Calculated properties

H interstitial near the amorphous La<sub>2</sub>O<sub>3</sub>/amorphous SiO<sub>2</sub> interface, within amorphous La<sub>2</sub>O<sub>3</sub>, 1.8 Å off interface 2, attached to 1 O in charge state q = +1, to 3 La in charge state q = -1 by HISS (remark: one site in one model; a metastable level in HSE06; includes a wider rearrangement of the stack; the H stays a proton, with its electrons on the stack's own atoms; not converged with the cell's size; the same calculation in HSE06 missed its lab check) -> ε(+1/0) − E<sub>VBM</sub>, a-La<sub>2</sub>O<sub>3</sub> 4.58 eV